{"compound": "GeSe₂", "space_group": "I4̄2d", "method": "evGW@r2SCAN", "calculated electronic band gap [eV]": 3.36, "lab value": "GeSe2 (amorphous): optical gap = 2.2 eV (optical absorption)"}
{"compound": "Au₄HfScSi₂", "space_group": "Amm2", "system": "biaxially strained by -0.8% in the (001) plane", "method": "HSE12s+SOC", "calculated electronic band gap [eV]": 0.00}
{"compound": "PtNb₃", "space_group": "Pm3̄n", "system": "in the Hf₃Pt lattice", "method": "HISS", "calculated electronic band gap [eV]": 0.00, "lab value": "unstrained PtNb3 (A15, Pm-3n): band gap = 0 eV (a metal, no gap)"}
{"compound": "Ti2AlO5", "space_group": "Cmcm", "method": "HSE06 hybrid DFT", "calculated electronic band gap [eV]": 0.00}
{"compound": "LiRuPb2O6", "space_group": "I4/m", "method": "r2SCAN meta-GGA", "calculated electronic band gap [eV]": 0.00}
{"compound": "Ga₆Sr₄O₁₂S", "space_group": "I4̄3m", "method": "DD-r2SCANH", "calculated electronic band gap [eV]": 5.24}
{"compound": "Ba2NiAl", "space_group": "R3m", "method": "HISS", "calculated electronic band gap [eV]": 0.00}
{"compound": "CuCo₂Ca₂", "space_group": "Immm", "system": "UUD spin structure", "method": "r2SCAN meta-GGA", "calculated electronic band gap [eV]": 0.00}
{"compound": "Ni₄Co₄N", "space_group": "I4/mmm", "system": "uniaxial strain ∥ [001]: +2.4%", "method": "HSE06 hybrid DFT", "calculated electronic band gap [eV]": 0.00}
{"compound": "AuCuSO", "space_group": "R3m", "system": "on the lattice of LaCuSO", "method": "HSE06 hybrid DFT", "calculated electronic band gap [eV]": 0.00}
{"compound": "CoY₄Te₃", "space_group": "Cmmm", "method": "OFR2", "calculated electronic band gap [eV]": 0.00}
{"compound": "Al₃B₂P₅", "space_group": "I4̄m2", "method": "B1WC", "calculated electronic band gap [eV]": 1.44}
{"compound": "LaFBr2", "space_group": "R3m", "system": "on the lattice of LaFI2", "method": "DD-RSH-CAM", "calculated electronic band gap [eV]": 6.93}
{"compound": "wurtzite-derived BeSiN₂", "method": "HSEsol", "calculated electronic band gap [eV]": 6.38}
{"compound": "Au4Ga", "space_group": "I-42m", "method": "HSE06 hybrid DFT", "calculated electronic band gap [eV]": 0.00}
{"compound": "RhTa", "space_group": "Pm3̄m", "method": "HISS", "calculated electronic band gap [eV]": 0.00, "lab value": "RhTa (phase not stated): band gap = 0 eV (a metal, no gap)"}
{"compound": "ScGe₂InTe₅", "space_group": "P3m1", "system": "in the ScGe₂BiTe₅ lattice", "method": "HSE06 hybrid DFT", "calculated electronic band gap [eV]": 0.42}
{"compound": "C₂H₄N₄", "space_group": "P2₁/c", "system": "under an applied pressure of 1.5 GPa", "method": "GW (G0W0@HSE06)", "calculated electronic band gap [eV]": 8.17}
{"compound": "Ni₂RuAlC", "space_group": "P4/mmm", "method": "HSE06 hybrid DFT", "calculated electronic band gap [eV]": 0.00}
{"compound": "PbTl₂Br₄", "space_group": "C2/m", "system": "uniaxial strain ∥ [100]: -3.6%", "method": "HSE06 hybrid DFT", "remark": "doubtful: the cell may not be fully relaxed", "calculated electronic band gap [eV]": 2.90}
{"compound": "AuNCO", "space_group": "Cmcm", "method": "HSE06 hybrid DFT", "calculated electronic band gap [eV]": 1.90}
{"compound": "6H-ZnS", "method": "DFT (PBEsol)", "calculated electronic band gap [eV]": 2.11, "lab value": "band gap = 3.84 eV (6H)"}
{"compound": "AgAsF₄", "space_group": "P4/mmm", "method": "HSE06 hybrid DFT", "calculated electronic band gap [eV]": 3.32}
{"compound": "HfLa₂O₂", "space_group": "I4/mmm", "method": "HSE06 hybrid DFT", "calculated electronic band gap [eV]": 0.00}